{"compound": "reaction Pt(MeCp)(CH3)3* → Pt(MeCp)(CH3)2* + CH3* on Si-terminated PtSi(011) (axes b < a < c) precovered with 3.8 N(CH3)2 per nm²", "system": "1.58 nm² cell", "method": "harmonic transition-state theory on RPBE//rev-vdW-DF2", "remark": "may be too fast, as any rise to the separated fragments isn't counted; the reactant is unbound in this method, so this means little", "log10(kf/s⁻¹) at 200 °C": -4.8, "log10(kf/s⁻¹) at 300 °C": -1.8, "log10(kf/s⁻¹) at 400 °C": 0.3}